DFT results

crystal; theory; remark; electrode work function (WF) after interface cleavage [eV]; unrelaxed work of adhesion [J m-2]
NiTa on amorphous ZrO2; r²SCAN; a learned potential made the glass; 4.17; 3.29